According to harmonic transition-state theory on r2SCAN+rVV10//rev-vdW-DF2, the reaction Ir(C2H4)2(acac)* → Ir(C2H4)2* + acac* on Ir(111) precovered with 7.4 Si per nm² (1.61 nm² cell, acac: acetylacetonate) (remark: the same calculation in rev-vdW-DF2 missed its lab check on clean surfaces' barriers; may be too fast, as any rise to the separated fragments isn't counted) has a log₁₀ of the forward rate constant kf (s⁻¹) at 200 °C of 9.1, a log₁₀ of the forward rate constant kf (s⁻¹) at 300 °C of 9.7, a log₁₀ of the forward rate constant kf (s⁻¹) at 400 °C of 10.1 and a log10 γ at 300 °C, γ = reaction probability per gas-surface collision of 0.0.

According to harmonic transition-state theory on optB88-vdW//rev-vdW-DF2, the reaction Co(CH2CHCH2)(CO)3* → Co(CH2CHCH)(CO)3* + H* on Co/Si-terminated CoSi(100) precovered with 15.4 H per nm² (1.56 nm² cell) (remark: the same calculation in rev-vdW-DF2 missed its lab check on clean surfaces' barriers; an adsorbed state may be short-lived; may be too fast, as any rise to the separated fragments isn't counted) has a log₁₀ of the forward rate constant kf (s⁻¹) at 200 °C of 5.8, a log₁₀ of the forward rate constant kf (s⁻¹) at 300 °C of 7.1 and a log₁₀ of the forward rate constant kf (s⁻¹) at 400 °C of 8.1.

At the harmonic transition-state theory on RPBE//rev-vdW-DF2 level, Si2H6(ads) → SiH3SiH2(ads) + H(ads) on NbSi2(10-12) (Si termination, F precoverage 16.3 nm⁻²) (cell cross-section 1.53 nm^2) (remark: the surface itself rearranges; it may split as it lands; the layer has a lower arrangement that the search missed; the layer rearranges into a higher form than its reference, and a lower one may exist; may include a further rebuilding of the surface; the reactant is unbound in this method, so this means little) shows a log₁₀ of the forward rate constant kf (s⁻¹) at 200 °C of -7.7, a log₁₀ of the forward rate constant kf (s⁻¹) at 300 °C of -4.4 and a log₁₀ of the forward rate constant kf (s⁻¹) at 400 °C of -2.0.

At the harmonic transition-state theory on optB88-vdW//rev-vdW-DF2 level, CCCHO(a) → CCCO(a) + H(a) on the Rh(100) facet (remark: the same calculation in rev-vdW-DF2 missed its lab check on barriers) shows a log₁₀ of the forward rate constant kf (s⁻¹) at 200 °C of 5.4, a log₁₀ of the forward rate constant kf (s⁻¹) at 300 °C of 7.0, a log₁₀ of the forward rate constant kf (s⁻¹) at 400 °C of 8.1 and a common logarithm of the rate constant of the back reaction in s⁻¹ per site, at 300 °C and unit coverages of 5.7.

According to harmonic transition-state theory on optB88-vdW//rev-vdW-DF2, the reaction AlH3(N(CH3)3)* → AlH3* + N(CH3)3* on Al-terminated Al3Ti(110) precovered with 10.0 Cl per nm² (1.4 nm² cell) (remark: the same calculation in rev-vdW-DF2 missed its lab check on clean surfaces' barriers; the surface itself rearranges; an adsorbed state may be short-lived; it may split as it lands; the layer has a lower arrangement that the search missed; the barrier may be too high, as the path starts above the reactants' lowest state; the saddle has no imaginary mode on a rigid slab; the layer rearranges into a higher form than its reference, and a lower one may exist; may include a further rebuilding of the surface; may be too fast, as any rise to the separated fragments isn't counted) has a log₁₀ of the forward rate constant kf (s⁻¹) at 200 °C of -7.6, a log₁₀ of the forward rate constant kf (s⁻¹) at 300 °C of -3.9 and a log₁₀ of the forward rate constant kf (s⁻¹) at 400 °C of -1.2.

According to harmonic transition-state theory on rev-vdW-DF2, the surface reaction CH2OH(a) → CH2(a) + OH(a) on ZrSi2(021) terminated by Si (cell with c < a < b) (remark: this method missed its lab check on barriers) has a log₁₀ of the forward rate constant kf (s⁻¹) at 200 °C of 3.3, a log₁₀ of the forward rate constant kf (s⁻¹) at 300 °C of 5.1, a log₁₀ of the forward rate constant kf (s⁻¹) at 400 °C of 6.4 and a common logarithm of the rate constant of the back reaction in s⁻¹ per site, at 300 °C and unit coverages of -6.7.

At the harmonic transition-state theory on RPBE//rev-vdW-DF2 level, the forward step from cyclo[CCH2CHCHCHCHCH2CH]* to cyclo[CCCH2CHCHCHCHCH2]* + H* on the Al/Cu-terminated (101) surface of θ-CuAl2 (remark: the surface itself rearranges) shows a log₁₀ of the forward rate constant kf (s⁻¹) at 200 °C of 3.8, a log₁₀ of the forward rate constant kf (s⁻¹) at 300 °C of 5.7 and a log₁₀ of the forward rate constant kf (s⁻¹) at 400 °C of 7.1.

According to harmonic transition-state theory on r2SCAN+rVV10//rev-vdW-DF2, the reaction Mo(PhMe)2* → Mo(cyclo[C(CH2)CHCHCHCHCH])(PhMe)* + H* on Mo(110) precovered with 9.1 NH per nm² (1.75 nm² cell) (remark: the same calculation in rev-vdW-DF2 missed its lab check on clean surfaces' barriers; the layer has a lower arrangement that the search missed; the barrier may be too high, as the path starts above the reactants' lowest state; the layer rearranges into a higher form than its reference, and a lower one may exist; may be too fast, as any rise to the separated fragments isn't counted) has a log₁₀ of the forward rate constant kf (s⁻¹) at 200 °C of 5.5, a log₁₀ of the forward rate constant kf (s⁻¹) at 300 °C of 6.9 and a log₁₀ of the forward rate constant kf (s⁻¹) at 400 °C of 7.9.